{"formula": "Ga2O3 in the amorphous phase", "case": "Ga atom (bonded to 4 O at 1.80 to 1.91 Å), quenched sample no. 6, free of defects", "xc": "HSE06 on r²SCAN geometries", "remark": "such values missed their lab check; a learned potential made the glass", "quadrupole interaction constant C_Q of the ⁷¹Ga nucleus [MHz]": -18.7}
{"formula": "amorphous gallium zinc oxide with an atomic Ga:Zn ratio of 5:1", "case": "Ga atom (bonded to 4 O; 3.95 Å from the defect) at interstitial H (charge -1; as a hydroxyl; nearest metals Ga at 2.2 Å, Zn at 2.5 Å, Ga at 2.5 Å, Ga at 2.7 Å and Ga at 3.1 Å)", "xc": "HSE06 on r²SCAN geometries", "remark": "such values missed their lab check; a learned potential made the glass; metals trap two of the electrons; includes a lasting rearrangement of the glass", "quadrupole interaction constant C_Q of the ⁷¹Ga nucleus [MHz]": -21.7}
{"formula": "amorphous indium gallium oxide with an atomic In:Ga ratio of 1:1", "case": "Ga atom (neighbours O at 1.88, 1.91, 1.98 and 1.99 Å; H at 1.69 Å; nearest metal Ga at 2.89 Å; 1.69 Å from the defect) at an O vacancy with one H 4.3 Å away (charge -1; as H on metal; the missing O was bonded to 1 In and 2 Ga; the metals nearest to the vacant site are Ga at 1.6 Å, Ga at 1.7 Å, In at 1.8 Å, Ga at 2.7 Å and Ga at 4.2 Å)", "xc": "LAK on r²SCAN geometries", "remark": "such values missed their lab check; a learned potential made the glass; metals trap two of the electrons, and in HSE06 such forms are almost never as stable as charge +1", "quadrupole interaction constant C_Q of the ⁷¹Ga nucleus [MHz]": 20.0, "quadrupolar asymmetry": 0.84}
{"formula": "In-Ga-Zn oxide (amorphous, 3:2:1 metal atomic ratio)", "case": "Ga atom (bonded to 4 O at 1.79 to 1.90 Å), quenched sample no. 7, free of defects", "xc": "HSE06 on r²SCAN geometries", "remark": "such values missed their lab check; a learned potential made the glass", "quadrupole interaction constant C_Q of the ⁷¹Ga nucleus [MHz]": -27.1}
{"formula": "amorphous In-Ga oxide (In:Ga = 1:5)", "case": "Ga atom (bonded to 4 O at 1.80 to 1.89 Å), defect-free, quenched sample 3", "xc": "HSE06 on r²SCAN geometries", "remark": "such values missed their lab check; a learned potential made the glass", "quadrupole interaction constant C_Q of the ⁷¹Ga nucleus [MHz]": 18.1}
{"formula": "In-Ga-Zn oxide (amorphous, 2:3:1 metal atomic ratio)", "case": "Ga atom (bonded to 4 O; to 5 O without the defect; 3.00 Å from the defect) at interstitial H (charge -1; as H on metal; nearest metals Ga at 1.7 Å, In at 1.9 Å, Ga at 2.8 Å, Ga at 3.0 Å and Ga at 3.0 Å)", "xc": "DFT (r2SCAN)", "remark": "such values missed their lab check; a learned potential made the glass; usually not the lowest form at this charge", "quadrupole interaction constant C_Q of the ⁷¹Ga nucleus [MHz]": 31.4, "quadrupolar asymmetry": 0.36}
{"formula": "amorphous In-Ga oxide (In:Ga = 1:2)", "case": "Ga atom (neighbours O at 1.90, 1.98, 2.04 and 2.04 Å; H at 1.57 Å; nearest metal Ga at 3.12 Å; 1.57 Å from the defect) at an O vacancy holding two H (charge 0; as two H on metals; the missing O was bonded to 1 In and 2 Ga; nearest metals Ga at 2.0 Å, Ga at 2.2 Å, In at 2.3 Å, Ga at 2.8 Å and Ga at 3.5 Å)", "xc": "HSE06 on r²SCAN geometries", "remark": "such values missed their lab check; a learned potential made the glass", "quadrupole interaction constant C_Q of the ⁷¹Ga nucleus [MHz]": -21.5, "quadrupolar asymmetry": 0.39}
{"formula": "amorphous indium gallium oxide with an atomic In:Ga ratio of 3:1", "case": "Ga atom (bonded to 5 O at 1.86 to 1.98 Å), quenched sample no. 6, free of defects", "xc": "DFT (r2SCAN)", "remark": "such values missed their lab check; a learned potential made the glass; the sign means little, as η is near 1", "quadrupole interaction constant C_Q of the ⁷¹Ga nucleus [MHz]": 9.5, "quadrupolar asymmetry": 0.94}
{"formula": "amorphous InGaZnO4 (cooled at 3 K/ps)", "case": "Ga atom (bonded to 4 O at 1.82 to 1.95 Å), defect-free, quenched sample 6", "xc": "HSE06 on r²SCAN geometries", "remark": "such values missed their lab check; a learned potential made the glass", "quadrupole interaction constant C_Q of the ⁷¹Ga nucleus [MHz]": 25.7}
{"formula": "In-Ga-Zn oxide (amorphous, 1:4:1 metal atomic ratio)", "case": "Ga atom (bonded to 5 O; to 6 O without the defect; 1.99 Å from the defect) at an O vacancy (charge 0; the missing O was bonded to 1 In and 3 Ga; nearest metals Ga at 1.5 Å, Ga at 2.0 Å, Ga at 2.4 Å, In at 2.5 Å and Ga at 3.2 Å)", "xc": "LAK on r²SCAN geometries", "remark": "such values missed their lab check; a learned potential made the glass", "quadrupole interaction constant C_Q of the ⁷¹Ga nucleus [MHz]": -14.5}
{"formula": "amorphous Ga-Zn oxide (Ga:Zn = 2:1)", "case": "Ga atom (bonded to 4 O; 3.82 Å from the defect) at an O vacancy (charge +2; the missing O was bonded to 3 Ga; nearest metals Ga at 1.7 Å, Ga at 1.9 Å, Ga at 2.5 Å, Ga at 3.3 Å and Zn at 3.3 Å)", "xc": "DFT (r2SCAN)", "remark": "such values missed their lab check; a learned potential made the glass; includes a lasting rearrangement of the glass", "quadrupole interaction constant C_Q of the ⁷¹Ga nucleus [MHz]": 20.0, "quadrupolar asymmetry": 0.47}
{"formula": "In-Ga-Zn oxide (amorphous, 1:2:1 metal atomic ratio)", "case": "Ga atom (bonded to 4 O; 2.38 Å from the defect) at an O vacancy holding two H (charge +2; as one H on metal and a hydroxyl; the missing O was bonded to 2 Ga and 1 Zn; nearest metals Ga at 1.7 Å, Zn at 2.1 Å, Ga at 2.9 Å, Ga at 3.1 Å and Zn at 3.3 Å)", "xc": "LAK on r²SCAN geometries", "remark": "such values missed their lab check; a learned potential made the glass; includes a lasting rearrangement of the glass", "quadrupole interaction constant C_Q of the ⁷¹Ga nucleus [MHz]": -15.0}
{"formula": "In-Ga-Zn oxide (amorphous, 1:3:2 metal atomic ratio)", "case": "Ga atom (bonded to 5 O; to 6 O without the defect; 2.22 Å from the defect) at an O vacancy with one H 3.9 Å away (charge -1; as H on metal; the missing O was bonded to 2 Ga and 1 Zn; the metals nearest to the vacant site are Zn at 1.2 Å, Ga at 1.8 Å, Ga at 2.2 Å, Zn at 3.1 Å and Zn at 3.6 Å)", "xc": "DFT (r2SCAN)", "remark": "such values missed their lab check; a learned potential made the glass; metals trap two of the electrons, and in HSE06 such forms are almost never as stable as charge +1; includes a lasting rearrangement of the glass", "quadrupole interaction constant C_Q of the ⁷¹Ga nucleus [MHz]": -10.9, "quadrupolar asymmetry": 0.67}
{"formula": "In-Ga-Zn oxide (amorphous, 4:1:1 metal atomic ratio)", "case": "Ga atom (bonded to 6 O; to 5 O without the defect; 2.66 Å from the defect) at interstitial H (charge +1; as a hydroxyl; nearest metals Ga at 2.7 Å, In at 2.7 Å, In at 2.8 Å, In at 2.9 Å and In at 3.0 Å)", "xc": "DFT (r2SCAN)", "remark": "such values missed their lab check; a learned potential made the glass; includes a lasting rearrangement of the glass", "quadrupole interaction constant C_Q of the ⁷¹Ga nucleus [MHz]": 7.1, "quadrupolar asymmetry": 0.17}
{"formula": "amorphous gallium zinc oxide with an atomic Ga:Zn ratio of 1:1", "case": "Ga atom (neighbours O at 1.81, 1.83 and 1.88 Å; H at 1.60 Å; nearest metal Zn at 2.89 Å; 1.53 Å from the defect) at an O vacancy holding two H (charge +2; as one H on metal and a hydroxyl; the missing O was bonded to 2 Ga and 1 Zn; nearest metals Ga at 1.5 Å, Zn at 2.4 Å, Ga at 2.5 Å, Zn at 3.1 Å and Zn at 3.3 Å)", "xc": "LAK on r²SCAN geometries", "remark": "such values missed their lab check; a learned potential made the glass", "quadrupole interaction constant C_Q of the ⁷¹Ga nucleus [MHz]": -10.2, "quadrupolar asymmetry": 0.81}
{"formula": "In-Ga-Zn oxide (amorphous, 3:1:1 metal atomic ratio)", "case": "Ga atom (bonded to 5 O at 1.89 to 2.03 Å), quenched sample no. 6, free of defects", "xc": "DFT (r2SCAN)", "remark": "such values missed their lab check; a learned potential made the glass", "quadrupole interaction constant C_Q of the ⁷¹Ga nucleus [MHz]": 17.8, "quadrupolar asymmetry": 0.31}
{"formula": "amorphous gallium zinc oxide with an atomic Ga:Zn ratio of 1:5", "case": "Ga atom (bonded to 4 O; 3.22 Å from the defect) at an O vacancy with one H 2.8 Å away (charge -1; as H on metal; the missing O was bonded to 1 Ga and 2 Zn; the metals nearest to the vacant site are Zn at 1.5 Å, Ga at 1.6 Å, Zn at 1.9 Å, Zn at 3.2 Å and Zn at 3.5 Å)", "xc": "LAK on r²SCAN geometries", "remark": "such values missed their lab check; a learned potential made the glass; metals trap two of the electrons, and in HSE06 such forms are almost never as stable as charge +1", "quadrupole interaction constant C_Q of the ⁷¹Ga nucleus [MHz]": 15.0}
{"formula": "amorphous Ga-Zn oxide (Ga:Zn = 1:2)", "case": "Ga atom (bonded to 4 O; 3.90 Å from the defect) at interstitial H (charge -1; as a hydroxyl; nearest metals Ga at 2.3 Å, Ga at 2.5 Å, Ga at 2.5 Å, Zn at 3.0 Å and Zn at 3.5 Å)", "xc": "HSE06 on r²SCAN geometries", "remark": "such values missed their lab check; a learned potential made the glass; metals trap two of the electrons, and in HSE06 such forms are almost never as stable as charge +1", "quadrupole interaction constant C_Q of the ⁷¹Ga nucleus [MHz]": 11.8}
{"formula": "amorphous indium gallium oxide with an atomic In:Ga ratio of 2:1", "case": "Ga atom (bonded to 6 O; 3.11 Å from the defect) at interstitial H (charge -1; as H on metal; nearest metals Ga at 1.8 Å, In at 1.9 Å, Ga at 2.5 Å, Ga at 2.9 Å and Ga at 3.1 Å)", "xc": "LAK on r²SCAN geometries", "remark": "such values missed their lab check; a learned potential made the glass; usually not the lowest form at this charge", "quadrupole interaction constant C_Q of the ⁷¹Ga nucleus [MHz]": -20.8}